crystal; symmetry; system; method; remark; result
uncoated RuAl(110) substrate; -; ordered monolayer of the phosphonic acid C6H7O3P (R-PO(OH)2 → RPO3H* + ½ H2, R = phenyl), 3.19 molecules per nm², 2 per cell; r2SCAN+rVV10 on rev-vdW-DF2 geometries; "not checked against measurements; r2SCAN+rVV10's magnetism here may be an artefact; a ring has leant over, and binds through its carbons"; ΔE_rxn per molecule (vs uncoated surface + gas, negative if favourable) -2.66 eV
reaction Pt(CH3)3Cp(g) + 23 O3(g) → Pt(s) + 8 CO2(g) + 23 O2(g) + 7 H2O(g); -; -; ωB97M-V with measured sublimation enthalpies; this method missed its lab check; enthalpy of reaction at 298 K -95.35 eV
Si(100)-(2×1), with one H on each dimer atom; -; band of the twist of CH2 bonded to C and N (one mode per cell) at the reacting site after the step Si-H* + Hf(NEtMe)4 → Si-NEtMe* + HfH(NEtMe)3, 1.2 nm² cell; DFT (PBEsol); "not checked against measurements; the product may have lower forms"; per-cell infrared absorption intensity for light polarized normal to the surface 1.1 km/mol
bare (110) face of Mo; -; one impact of a neutral 25 eV Cl atom, incident along the normal, aimed at a point 0.1 Å from the highest Mo atom, on a line that passes 0.10 Å from Mo at the top and 1.47 Å from Mo 2.1 Å below the top, slab at 0 K, depths below the host's highest atom, negative above it; r2SCAN molecular dynamics; one trajectory, not a mean; "projectile d_NN (t = 0.7 fs) 3.51 Å; projectile d_NN (t = 5.9 fs) 2.88 Å; projectile d_NN (t = 11 fs) 2.24 Å; projectile d_NN (t = 16.2 fs) 1.62 Å; projectile d_NN (t = 20.4 fs) 1.42 Å; projectile d_NN (t = 28.6 fs) 2.20 Å"
ordered Hf0.5Zr0.5O2; Cmmm; point defect Pt_i, with the pure elements as reservoirs; rev-vdW-DF2 with HSE06 band edges; "a lower state may be missing; not checked against measurements"; "E_form (E_F at midgap) 4.29 eV; lowest-formation-energy charge state at midgap 0.00 e"
tetragonal TaAl3; I4/mmm; D022 structure, in uniaxial strain normal to (001), lateral lattice held; DFT (r2SCAN); -; "length of the most stretched Ta–Al bond at 0% tensile strain 2.861 Å; length of the most stretched Ta–Al bond at 1.2% tensile strain 2.880 Å; length of the most stretched Ta–Al bond at 3% tensile strain 2.908 Å; length of the most stretched Ta–Al bond at 6% tensile strain 2.957 Å; length of the most stretched Ta–Al bond at 9% tensile strain 3.005 Å; length of the most stretched Ta–Al bond at 12% tensile strain 3.055 Å"
gallium zinc oxide (amorphous, 1 Ga per 2 Zn); -; "O atom (bonded to 1 Ga and 2 Zn; 3.94 Å from the defect) at an O vacancy holding two H (charge 0; as two H on metals; the missing O was bonded to 1 Ga and 3 Zn; nearest metals Ga at 1.8 Å, Zn at 2.1 Å, Zn at 2.2 Å, Zn at 3.1 Å and Zn at 3.2 Å)"; DFT (r2SCAN); "such values missed their lab check; a learned potential made the glass; includes a lasting rearrangement of the glass"; "¹⁷O quadrupolar coupling constant C_Q 4.14 MHz; η_Q 0.46"
16-formula-unit anatase TiO2 cell containing 2 Er_Ti and 1 oxygen vacancy (V_O); -; lowest arrangement found, stress-free, space group Pm, the ideal anatase cell's axes a ≤ b; DFT (LDA); "the same calculation in r2SCAN+rVV10 missed its lab check; the anatase cell is probably only metastable; functionals disagree on whether it's polar; the cell is polar, so this may be a frozen ferroelectric's response"; fraction of the c-axis ionic permittivity due to the soft mode 0.17
α-GaN; -; S_N-Mn_Ga associate, charge +1, spin 2, about Cs symmetry, nucleus: S with 3 Ga at 2.24 to 2.26 Å and 1 Mn at 2.34 Å, part of the defect, 2.34 Å from the atom with the most spin; DD-PBE0 on HSE06 geometries; -; "e²Qq/h of ³³S 4.16 MHz; N↑ − N↓ in the atom's Voronoi cell 0.072 electrons"
clean InAs(110); -; "reaction SiH4(g) → SiH3* + H* (dissociative adsorption; SiH3 goes to the As atom and H to the In atom) at two bonded surface atoms (bare In and bare As), 1.57 nm² cell"; transition-state theory on ωB97M-V//r2SCAN+rVV10; r2SCAN+rVV10 missed its lab check on barriers; "lg(r/s⁻¹) per free surface site, gas → TS, 1 Torr, 400 °C -6.0; lg(r/s⁻¹) per free surface site, gas → TS, 1 Torr, 550 °C -4.3; lg(r/s⁻¹) per free surface site, gas → TS, 1 Torr, 700 °C -3.2; log10 of the rate constant in s⁻¹ from the adsorbed state at 400 °C 0.8; log10 of the rate constant in s⁻¹ from the adsorbed state at 550 °C 2.7; log10 of the rate constant in s⁻¹ from the adsorbed state at 700 °C 4.1"
indium gallium oxide (amorphous, 1 In per 2 Ga); -; O atom (bonded to 1 In and 2 Ga at 1.87 to 2.08 Å), defect-free, quenched sample 6; DFT (r2SCAN); "such values missed their lab check; a learned potential made the glass"; "¹⁷O quadrupolar coupling constant C_Q 5.60 MHz; η_Q 0.25"
clean m-HfO2(-111); -; reaction AlCl3 → AlCl2* + Cl* (dissociative adsorption), 1.31 nm² cell; RPBE//r2SCAN+rVV10; not checked against measurements; "E_ads before reaction (negative = bound) -2.03 eV; relative energy of the product (non-interacting reactants taken as zero) -1.57 eV"
the gas-phase dissociative electron attachment e⁻ + VH(NHMe)3 → VH(NHMe)2 + NHMe⁻; -; -; PBE0-D3(BJ)//ωB97X-D3(BJ); not checked against measurements; E_th (thermochemical, 0 K) 2.75 eV
amorphous In-Ga oxide (In:Ga = 1:1); -; "In atom (bonded to 6 O; 3.93 Å from the defect) at an O vacancy (charge +2; the missing O was bonded to 3 In and 1 Ga; nearest metals In at 2.4 Å, In at 2.5 Å, Ga at 2.7 Å, In at 2.7 Å and Ga at 3.2 Å)"; DFT (r2SCAN); "not checked against measurements; a learned potential made the glass; the structure isn't a minimum in HSE06; without the cell's charged background, about 0.2 eV higher per unit of positive charge; with the core hole its sign may differ"; "In 1s binding energy shift in the initial-state approximation, relative to the In mean in the pristine film 0.31 eV; initial-state ΔBE(In 1s) vs. the same atom without the defect 0.08 eV"
monoclinic ZrO2; -; Ti_Zr-Sc_Zr associate, charge -1, atom: O with 1 Ti at 1.83 Å, 1 Sc at 2.16 Å and 1 Zr at 2.19 Å, 1.8 Å from the defect; DFT (r2SCAN); -; "ground-state q_Bader(O) -1.20 e; Δq_Bader(O) relative to the pristine bulk 0.10 e"
the reaction H2* → 2 H* on Ni/Si-terminated NiSi(010) (axes b < a < c); -; -; optB88-vdW//rev-vdW-DF2; the same calculation in rev-vdW-DF2 missed its lab check; "activation energy from the adsorbed reactant 0.40 eV; transition-state level on the energy profile, with the gas-phase reactant as zero 0.34 eV"
reaction MoO2Br2* + Si* → MoO2Br* + SiBr* on Si-terminated tetragonal MoSi2(112) precovered with 16.9 Si per nm²; -; 1.24 nm² cell; harmonic transition-state theory on rev-vdW-DF2; "this method missed its lab check on clean surfaces' barriers; the surface itself rearranges; the layer rearranges into a lower form than its reference; the layer has a lower arrangement that the search missed; may be too fast, as any rise to the separated fragments isn't counted"; "log10 of the site-normalized forward rate constant in s⁻¹ at unit coverages, 200 °C 5.1; log10 of the site-normalized forward rate constant in s⁻¹ at unit coverages, 300 °C 6.2; log10 of the site-normalized forward rate constant in s⁻¹ at unit coverages, 400 °C 7.0"
HCOO on acac-precovered Rh(211) (1.7 acac/nm²); -; 1.78 nm² cell, acac: acetylacetonate; optB88-vdW//rev-vdW-DF2; "the same calculation in rev-vdW-DF2 missed its lab check on clean surfaces; the clean surface's cell may differ in width"; adsorption energy difference from the bare surface (positive if weaker) -0.02 eV
amorphous multicomponent oxide with In, Ga and Zn cations in a mole ratio of 3:2:1; -; O atom (neighbours Ga at 1.84 Å (which has 4 O), Zn at 1.89 Å (5 O), In at 2.00 Å (5 O)), defect-free, quenched sample 1, 1 eV broadening, energy scale calibrated to ZnO's measured peak; r2SCAN with a full core hole; "not checked against measurements; a learned potential made the glass"; "X-ray absorption cross-section σ at O K-edge peak 1 of 4 0.96 Mb; oxygen K-edge photoabsorption cross section at peak 2 of 4 0.97 Mb; peak absorption cross section σ_peak at the oxygen K edge (3rd peak out of 4) 0.45 Mb; cross section at the 4th of 4 maxima in the O K-edge XANES 0.42 Mb"
densified amorphous SiO2; -; reaction Si-O + NH3 → Si-NH2 + H-O of one molecule with one Si-O bond, at one 1.62 Å bond picked as typical, with the attacked Si bonded to 4 O, and the leaving O to 2 Si at an angle of 125° to the bond; PBE0-D3(BJ) on r2SCAN+rVV10 geometries; the glass is a bond-switching model; "calculated band gap at Γ of the host cell before the molecule is added 8.25 eV; calculated cell bandgap at the Γ point with the molecule adjacent, prior to reaction 7.48 eV; calculated Γ-point electronic gap of the cell in the reaction's final state 7.53 eV"
gaseous Si(OMe)3(dmae); -; name: (2-dimethylaminoethoxy)trimethoxysilane; G0W0@ωB97X-D3(BJ)//ωB97X-D3(BJ); not checked against measurements; "ionization energy of occupied level 21, counted from the highest, degenerate levels grouped 21.2 eV; ionization energy of occupied level 22, counted from the highest, degenerate levels grouped 22.2 eV; ionization energy of occupied level 23, counted from the highest, degenerate levels grouped 22.7 eV; ionization energy of occupied level 24, counted from the highest, degenerate levels grouped 23.9 eV; ionization energy of occupied level 25, counted from the highest, degenerate levels grouped 28.5 eV; ionization energy of occupied level 26, counted from the highest, degenerate levels grouped 30.7 eV"
a bilayer of MoSSe (S-Mo-Se from the bottom) on MoSSe (Se-Mo-S from the bottom) in AbA BcB stacking; -; under a vertical pressure of 1 GPa, sites lettered from the bottom, anions in capitals; HSE06 on r2SCAN+rVV10 geometries; not checked against measurements; "energy of the valence band top at the Gamma point measured from the vacuum level above -5.024 eV; VBM weight on layer 1 from the bottom 47 %; VBM weight on layer 2 from the bottom 53 %; E_CBM at K w.r.t. the vacuum above the top surface -3.722 eV; contribution of layer 1 from the bottom to the conduction band minimum 100 %; contribution of layer 2 from the bottom to the conduction band minimum 0.00 %"
quartz-type GeO2; -; H_i-Al_Ge associate, in its lowest form at each charge; DD-r2SCAN; not checked against measurements; "lowest principal elastic dipole moment at charge 0 (positive sign: defect expands the lattice) -0.5 eV; intermediate eigenvalue of the elastic dipole tensor in charge state 0 (positive for lattice expansion) 1.0 eV; elastic dipole tensor, max. principal value (q = 0, > 0 for expansion) 3.3 eV"
zinc blende GaAs; F-43m; point defect W_Ga, in its lowest form at each charge; hybrid DFT (HSE06); -; "ΔE^f (q = +1, E_F = E_v, hydrostatic, ΔV/V_0 = -1.5%) 35 meV; ΔE^f (q = +1, E_F = E_v, hydrostatic, ΔV/V_0 = +1.5%) -32 meV; formation energy shift for q = +1 at E_F = E_V under -2% in-plane biaxial strain on (001), energetically preferred orientation 125 meV; formation energy shift for q = +1 at E_F = E_V under +2% in-plane biaxial strain on (001), energetically preferred orientation 82 meV; change in defect formation energy at -1% strain under uniaxial stress along [110] for charge state +1, most favorable orientation, Fermi level at the VBM 70 meV; change in defect formation energy at +1% strain under uniaxial stress along [110] for charge state +1, most favorable orientation, Fermi level at the VBM 20 meV"